Simulation summary

r2SCAN gives a (010)-oriented surface of PbSiGe2 [Cm] (4.2 Å film) an electron affinity of 4.32 eV.
rSCAN gives a thin (001)-oriented layer of K (about 8 Å thick, with Pb for the outermost K) (remark: doubtful) a density of states within about 0.2 eV of the Fermi level of 1.203 states/eV per atom.
PBE gives Sc3In2N5 [Immm] (remark: doubtful) a mean electronic relative permittivity of 9.611 and a long-wavelength refractive index (mean over directions) of 3.100.
MACE-MPA-0 (machine-learned potential) gives a (110)-oriented surface of ThCoGa4 [Cmcm] (8.0 Å film) a surface energy of 1.22 J/m2.
r2SCAN predicts that a (11-20)-oriented surface of Be2BiI [P3m1] (6.2 Å film) (remark: doubtful: the cells may differ in a second way, such as a distortion that only some of them made, so their differences needn't come from the stated change) has an electron affinity of 3.95 eV.
LDA gives a neutral Hg interstitial in hexagonal HgO [P3121] (24-atom cell, O-rich) (remark: doubtful: it includes the strain energy of another functional's geometry) a formation energy of 2.87 eV.
PBEsol gives a (100)-oriented surface of TiCuAl2 [Pmn21] (6.2 Å film) a density of states within about 0.2 eV of the Fermi level of 0.673 states/eV per atom.
PBE gives a sheet of SnSiSTe3 a density of states within about 0.4 eV of the Fermi level of 0.373 states/eV per atom.